Calculated properties

Calculations on a (100) slab of HgS (space group #31) (9.6 Å film) with HSE06 hybrid DFT yield an IP of 6.0 eV. When HgS (phase not stated) is measured, the ionisation energy is 5.9 eV (photoelectric threshold).
Calculations on MoRh<sub>4</sub>Pt<sub>4</sub> (space group #139) with r2SCAN meta-GGA yield a N(E) within ~0.2 eV of E<sub>F</sub> of 0.943 states/eV per atom.
Calculations on SrPt<sub>3</sub>Si<sub>2</sub> (space group #191) with PET-OMAD-S (machine-learned potential) yield a Voigt–Reuss–Hill shear modulus of 55.22 GPa, a Hill-averaged Young's modulus of 147.0 GPa, an elastic stiffness c11 of 201.3 GPa, an elastic stiffness c12 of 87.22 GPa, an elastic stiffness c13 of 117.4 GPa and an elastic stiffness c33 of 296.9 GPa.
Calculations on HfFe<sub>2</sub>Al (space group #71) with HSE06 hybrid DFT (remark: doubtful: the cell isn't fully relaxed) yield a N(E) within ~0.4 eV of E<sub>F</sub> of 0.192 states/eV per atom, a spin polarisation in the vicinity of the Fermi level of -65.77 % and a maximum site-projected spin moment of 0.802 Bohr magnetons.
Calculations on Hf<sub>6</sub>Zn<sub>4</sub>InPb (space group #139) with GGA-PBEsol yield an E<sub>f</sub> of -0.2 eV atom⁻¹.
With GGA-PBEsol, we obtain for CsScS<sub>2</sub> (space group #194) (remark: without LO-TO splitting) a highest-frequency Γ mode without LO–TO splitting of 356 cm-1.
With r2SCAN meta-GGA, we obtain for AlB<sub>3</sub>As<sub>4</sub> (space group #160) a cell volume per atom of 16 Å³/atom.
With r2SCAN meta-GGA, we obtain for Zr2TiVN4 (space group R3m) a length of lattice vector a of 3.114 Å, a lattice parameter c of 30.16 Å, a density ρ of 6.635 g/cm^3, an average nearest-neighbour interatomic distance of 2.176 Å and a shortest interatomic distance of 2.122 Å.
Calculations on a (100) slab of Ga<sub>2</sub>Al<sub>3</sub>P<sub>3</sub>Sb<sub>2</sub> (space group #44) (8.1 Å film) with WC yield an IP of 5.2 eV.
Calculations on Ni<sub>Ga</sub> in Ga<sub>2</sub>Se<sub>2</sub>Te (space group #109) (1 in 16) with GGA-PBEsol yield a calculated max. energy gap near E<sub>F</sub> of 0.955 eV and a calculated energy gap between occupied and unoccupied states of 0.147 eV.
Calculations on Na<sub>Ga</sub> in 3R-CuGaO<sub>2</sub> (25% Na) with SOGGA yield a net μ<sub>spin</sub> per cell of 2 Bohr magnetons and a maximum site-projected spin moment of 0.299 Bohr magnetons.
Calculations on Y7Pd2Se2 (space group Imm2) with r2SCAN meta-GGA yield an E<sub>f</sub> of -1.1 eV atom⁻¹.
Calculations on a (11-20) slab of Ti<sub>2</sub>RhC (space group #166) (8.9 Å film) with r²SCAN+SOC yield an E<sub>vac</sub> − E<sub>F</sub> of 3.5 eV.
Calculations on a (100) slab of HfRhPtIn (space group #119) (8.4 Å film) with GGA-PBEsol yield an E<sub>vac</sub> − E<sub>F</sub> of 4.4 eV.
Calculations on a (110) slab of NbRu<sub>3</sub>Ge<sub>2</sub> (space group #123) (8.5 Å film) with MACE-MPA-0 (machine-learned potential) yield a γ<sub>surf</sub> of 1.6 J/m².
With r²SCAN+rVV10, we obtain for W<sub>4</sub>Mn (space group #87) a N(E) within ~0.2 eV of E<sub>F</sub> of 0.719 states/eV per atom, a spin polarisation in the vicinity of the Fermi level of 47.23 % and a maximum site-projected spin moment of 2.732 Bohr magnetons.
Calculations on Sr<sub>5</sub>N<sub>2</sub>Se<sub>2</sub> (space group #12) with MACE-MPA-0 (machine-learned potential) yield a cell volume per atom of 27 Å³/atom.
With r2SCAN meta-GGA, we obtain for Sn<sub>Al</sub> in WAl<sub>12</sub> (space group #204) (1 in 24) a N(E) within ~0.4 eV of E<sub>F</sub> of 0.293 states/eV per atom.
Calculations on the (001) surface of BaTeS3 (space group Pnma) (16.5 Å film) with HSE06 hybrid DFT yield a calculated smallest direct gap of 2.917 eV.
With GGA-PBEsol, we obtain for Ta3Nb2Pt (space group Cmmm) (remark: doubtful: the cell and its end members may not have kept one structure) a ΔE<sub>mix</sub> vs. Cmmm Nb<sub>5</sub>Pt and Cmmm Ta<sub>5</sub>Pt of -23.30 meV atom⁻¹.
Calculations on neutral Pd<sub>Ta</sub> in Ta<sub>3</sub>Pd (space group #223) (32-atom cell, Pd-rich) with HSE06 hybrid DFT (remark: doubtful: it includes the strain energy of another functional's geometry) yield an energy of formation of -0.4 eV.
With TM, we obtain for Ti<sub>2</sub>Sn<sub>3</sub>S<sub>6</sub>Se<sub>4</sub> (space group #12) (remark: doubtful: it includes the strain energy of another functional's geometry) an E<sub>f</sub> of -0.8 eV atom⁻¹.
Calculations on IrGe (space group Pnma) with DFT-LDA yield a N(E) within ~0.4 eV of E<sub>F</sub> of 0.517 states/eV per atom.
Calculations on K4Cu2SbBi (space group Amm2) with r2SCAN meta-GGA (remark: doubtful) yield a directional harmonic mean hole mass ⟨1/m<sub>h</sub>*⟩⁻¹ of 0.660 m₀.